Computed values

MgInSn (P2/m) was studied in r²SCAN, where its nearest-neighbour In–In distance equals 2.89 Å and its Mg–Sn nearest-neighbor distance equals 3.10 Å.